First-principles data

When CdF₄Tl₂ [C2/m, #12] is calculated with DFT (r2SCAN), the energy above the lowest-energy combination of other phases is 29 meV atom⁻¹.

When C₂CeNi [Amm2, #38] is calculated with DFT (r2SCAN), the ρ is 7.02 g/cm3, the energy above the lowest-energy combination of other phases is -47 meV atom⁻¹ and the cohesive energy E_c is 6.30 eV atom⁻¹.

We ran HSEsol on Cs₂F₆HgMg [P6₃/mmc, #194] and found that its formation energy is -2.74 eV atom⁻¹.

When cobalt(II) pyrovanadate (Co₂V₂O₇) [Fdd2, #43] is calculated with r2SCAN+U, the maximum altermagnetic spin splitting is 0.29 eV, the avg. altermagnetic splitting ΔE_avg is 0.042 eV and the energy of the lowest non-altermagnetic order relative to the lowest altermagnetic order is 0.4 meV per magnetic atom.

We ran DFT (r2SCAN) on Na2RuTaO6 [P21/c] and found that its maximum on-site magnetic moment is 1.35 Bohr magnetons and its energy gain of the FM state over the most stable alternative spin configuration is -174 meV per magnetic atom.

When AuInTh [P-62m, #189] is calculated with DFT (r2SCAN), the ρ is 12.23 g/cm3, the energy above the lowest-energy combination of other phases is 48 meV atom⁻¹, the cohesive energy E_c is 4.60 eV atom⁻¹ and the density of states at the Fermi level is 0.42 per eV per atom.

When La₄O₉S₃Ti₃ [P4/nmm, #129] is calculated with r2SCANh, the net spin moment is 0.00 μB/atom.

When orthorhombic TiNiSi [Pnma] is calculated with DFT (PBEsol), the ρ is 5.83 g/cm3 and the density of states at the Fermi level is 0.14 per eV per atom.